First-principles data

SnSi5C6 (Pm), P substituting for Si (site 1 of 5), 1 in 10
functional: PET-OMat-S (machine-learned potential)
substitutional energy: 1.2 eV

fcc rhodium, V(Rh)×, 27-atom simulation cell, with respect to the elemental phases
functional: SevenNet-l3i5 (machine-learned potential)
ΔEf: 1.2 eV
experiment: Rh (Fm-3m): vacancy formation energy = 1.71 eV

CsKAgInCl6 (F-43m)
functional: GGA-PBEsol
E_f: -1.4 eV/atom

trigonal GaAlSb₂(112̄0) surface (#156), 4.3 Å thick film
functional: HSE06@PBE
theoretical minimum direct band gap: 1.961 eV

rhombohedral Cu₅NiO₈ (#166)
functional: SevenNet-0 (machine-learned potential)
mean atomic volume: 10 Å³ per atom

NbMoAs2 (P-3m1), neutral As vacancy (site 2 of 2), 32-atom cell
functional: GGA-PBEsol
mean radial displacement of the defect's first coordination shell (positive outward): 0.032 Å
max. displacement of host atoms: 0.084 Å

YNbO4 (P2/c)
functional: GGA-PBEsol
average distance between Nb and its 4 nearest neighbours: 1.912 Å

rhombohedral WMoN(112̄0) surface (#160), 4.3 Å thick film
functional: GGA-PBEsol
average DOS within approximately ±0.2 eV of the Fermi level: 0.797 states/eV per atom

tetragonal MoWO₆ (#99)
functional: LDA
remark: doubtful: it includes the strain energy of another functional's geometry
mixing enthalpy with respect to P4/nmm WO₃ and P4/nmm MoO₃: 0.454 meV atom⁻¹

Na2Cd3SeS3 (R3m)
functional: PET-OMAD-S (machine-learned potential)
B0: 39 GPa

tetragonal MgAs₂O₆(100) surface (#136), 4.5 Å thick film
functional: MACE-MPA-0 (machine-learned potential)
specific surface energy: 0.4 J m⁻²

trigonal TiPd₄Te₆Se₄ (#156), I(Te) (site 1 of 6), 5.56% I doping
functional: PBE+D3(BJ)
average DOS within approximately ±0.4 eV of the Fermi level: 0.514 states/eV per atom

trigonal ScAgSn (#157), In(Sn) (next to 6 Ag and 3 Sc), 1/9 substitution
functional: GGA-PBEsol
substitutional energy: 0.4 eV

monoclinic indium(III) bromide (#12), 2D sheet, 1L
functional: LDA
remark: doubtful
conduction-band effective mass: 0.73 mₑ

Cu3Au-type MnNi₃(111) surface, 8.2 Å thick film
functional: revPBE
remark: doubtful: it includes the strain energy of another functional's geometry
specific surface energy: 1.8 J m⁻²

In2Ga2SSe3 (P3m1), Br substituting for S, 1 in 4
functional: PBE+D3(BJ)
substitutional energy: 0.7 eV

indium monotelluride, 2D sheet
functional: r²SCAN
a-axis length: 4.335 Å
average nearest-neighbor distance: 2.824 Å
distance between the outermost atomic planes: 5.544 Å
average distance between In and its 4 nearest neighbours: 2.840 Å

trigonal Cd₃ZnS₂Se₂ (#156), Zn(Cd)× (next to 1 S and 3 Se), 32-atom host supercell
functional: GLLB-SC
theoretical maximum bandgap in the neighbourhood of the Fermi energy: 1.698 eV
theoretical energy gap between occupied and unoccupied states: 1.698 eV

monoclinic WMoVS₆ (#8)
functional: rev-vdW-DF2
mean atomic volume: 17 Å³ per atom

Ta2O5 (Cmmm), (010) surface, 6.6 Å film
functional: HSE06@PBE
E_vac − E_CBM: 3.1 eV
experiment: Ta2O5 (phase not stated): electron affinity = 3.3 eV

rhombohedral PtCu₄ (#166)
functional: MEAM (force field)
c44: 43.00 GPa

rhombohedral Si₂CGe (#160)
functional: LDA
mean atomic volume: 14 Å³ per atom

orthorhombic Na₃LiAgCl₃Br₂(100) surface (#44), 6.0 Å thick film
functional: HSE
E_vac − E_CBM: 3.0 eV

monoclinic Bi₂Sb₂SeTe₅ (#10)
functional: PBE+D3(BJ)
average interlayer distance d: 10.04 Å